Simulation summary

According to the study of doping limits (r²SCAN+rVV10, against HSE06's band edges), Cu2In2Te3S (C2) has a depth of the n-type pinning level below the bottom of the conduction band of 0.20 eV, a Fermi-level limit for hole doping, measured upward from the top of the valence band of -0.29 eV and a lower of the n-type and p-type doping limits of -0.29 eV. According to the study of adsorption in HSE06+D4 (starting from r²SCAN+rVV10's structures), the (201̄) surface of In1 Sc1 Te3 (C2/m) (slab: large) has an energy of adsorption of CO from the D4-corrected HSE06 hybrid functional of -0.11 eV. According to r²SCAN, Na2 O6 Te1 Zr1 (R3̄) has a bulk modulus B of 143 GPa. At the r²SCAN with spin-orbit coupling level, Ag1 Al1 Cd2 Te4 (I4̄2m) shows a ΔSO (r2SCAN+SOC) of 0.708 eV, a r2SCAN spin splitting at the valence band maximum of 12 meV, a linear spin-splitting coefficient at the valence band maximum (r2SCAN) of 0.28 eV Å, a Rashba character of the spin texture around the valence band maximum in r²SCAN of 0.00 % and a fraction of the valence-band-edge spin texture along a single axis (r2SCAN) of 50 %.